[BLYP] In2AlGaB2N6 [No. 1]: calculated direct gap Eg,dir = 2.106 eV
[DFT (PBEsol)] Sr2Mg2Au2SiGe3 [No. 5]: atomic volume = 20.9 Å3/atom